Calculated properties

Compound; Space group; System; Theory; Result; expt.
orthorhombic AgCd2InS4; Cmmm; -; r²SCAN+rVV10; ΔE_f -0.65 eV atom⁻¹; -
monoclinic As2O3; P2_1; -; r²SCAN+rVV10; ΔE_f -1.29 eV atom⁻¹; As2O3 (phase not stated): formation enthalpy = -157 kcal/mol (298 K)
orthorhombic Ca2NiSi3 (0 1 0) surface; Fmmm; NM calculation; DFT (r2SCAN); surface formation energy 1.25 J/m2; -
MgZrF6; P21/c; -; DFT (r2SCAN); ΔE_f -3.99 eV atom⁻¹; -
tetragonal IrSi2; P4/mbm; -; DFT (r2SCAN); "calculated density 9.23 g/cm^3; cohesive energy 5.99 eV atom⁻¹; N(E_F) 0.36 per eV per atom"; -
chalcopyrite As2MgSi; I-42d; Li-for-Mg substitution; r²SCAN, against HSE06's band edges; "E_A − E_V 0.04 eV; deepest defect energy level (above the VBM or below the CBM, whichever is closer) 0.04 eV"; -
SrCa2SnTe4; I4/mmm; interstitial H; the study of a defect (r²SCAN, against HSE06's band edges); defect formation energy at mid-gap under the most favorable growth conditions 1.78 eV; -
monoclinic LaO24Sb2W4Y5; P2; -; DFT (PBEsol); computed VBM–CBM gap 1.71 eV; -
tetragonal C2MgN2Zr3; I4/mmm; -; DFT (r2SCAN); atomic volume 12.3 Å³ per atom; -
tetragonal Ge10Ir4Lu5 (1 1 0) surface; P4/mbm; differently terminated; DFT (r2SCAN); surface formation energy 1.39 J/m2; -
trigonal HfInO12Rb4SbZr2; P3m1; -; DFT (r2SCAN); "hydrogenic donor ionization energy E_D 61.4 meV; donor Bohr radius 7.5 Å; effective static dielectric constant seen by a point charge 14.9"; -
hexagonal LuNiSi; P6_3/mmc; -; DFT (r2SCAN); "calculated density 8.80 g/cm^3; cohesive energy 5.35 eV atom⁻¹; N(E_F) 0.619 per eV per atom"; -